{"formula": "monoclinic hafnium dioxide", "sg": "#14", "case": "Be replacing Hf (Be_Hf), μ_tot(q = 0) = 0 μB, μ_tot(q = -1) = 1 μB, q = 0 in a metastable atomic configuration", "xc": "DD-r2SCAN", "remark": "it has rearranged away from the named sites; the same atoms are lower as another defect; a lower electronic state was found; one charge is never the lowest (negative U); the host also self-traps holes; from an extrapolated curve; such barriers missed their lab check, and real ones can be far lower", "Marcus capture barrier (hole capture at charge -1) [eV]": 0.30}